DFT results

[PBEsol ΔSCF on r2SCAN+rVV10 geometries] α-cristobalite SiO₂(101) surface with 4.9 single silanol groups per nm², Si atom (in C8H24GeO2SbSi2; bonded to 3 C and Sb; one of 2 alike) of the adsorbed product of the step O-Ge(OMe)3* + Sb(SiMe3)3 → O-Ge(OMe)2(Sb(SiMe3)2)* + SiMe3(OMe) (earlier: Ge(OMe)4 binds at O-H and loses OMe as MeOH), adsorption density 0.61 nm⁻² (remark: its lab check passed, but had no case like this; the product may have lower forms; less sure, as electrons probably drifted into a level that the hole pulls down): BE(Si 2p3/2) relative to E_vac of the surface prior to adsorption (single-line experimental calibration) = 105.91 eV, Si 2p3/2 chemical shift referenced to the substrate's own Si 2p3/2 line = -2.49 eV